Calculated properties

1. monoclinic HfTiO4 in C2/m, #12, (100) facet, 5.0 Å film: PBEsol electron affinity 3.60 eV